Compound  System  Theory  Remark  Core-level W 4f7/2 binding energy (from the Fermi level, calibrated to one measured line) [eV]  Core-level W 4f7/2 binding-energy shift (relative to the substrate's own line) [eV]
pristine W(110)  surface W atom (bonded to 10 W, and to N of the adsorbate; level with the adsorbate-free surface's top heavy atom; one of 4 alike) beside reacted NO (split into N (on W) and O (on W)), adsorbed at a surface density of 0.88 × 10¹⁴ per cm²  PBEsol ΔSCF on r²SCAN+rVV10 geometries  its lab check passed, but had no case like this; other products may be lower  31.40  0.01